First-principles data

Task: estimate the r2SCAN+rVV10 result for the band of the C-C stretch of CH2 bonded to C and Si (mixed with the rock of CH3 bonded to C; C-C stretch of CH3 bonded to C; one mode per cell) at the reacting site after the step Si-H* + Si(nPr)(OMe)3 → Si-Si(nPr)(OMe)2* + MeOH on (2×1)-reconstructed Si(100) surface with each dimer atom capped by a single H (cell covering 1.2 square nanometres) (remark: the product may have lower forms).
Answer: harmonic wavenumber 908 cm⁻¹ and harmonic freq. (deuterated, H → D) 715 cm⁻¹

Task: estimate the r2SCAN+rVV10 result for the band of the O-H stretch of weakly hydrogen-bonded OH bonded to Si (mixed with the O-H stretch of OH bonded to Si; the higher in wavenumber of 2 such; one mode per cell) at the reacting site after the step O-SiMe3* + AlMe3 → O-AlMe2* + SiMe4 (earlier: SiMe3(NMe2) binds at O-H and loses NMe2 as HNMe2) on (101) surface of α-cristobalite SiO2 with 4.9 Q³ silanols/nm² (cell covering 1.6 square nanometres) (remark: such values missed their lab check in r2SCAN+rVV10; the product may have lower forms).
Answer: harmonic wavenumber 3779 cm⁻¹ and harmonic freq. (deuterated, H → D) 2753 cm⁻¹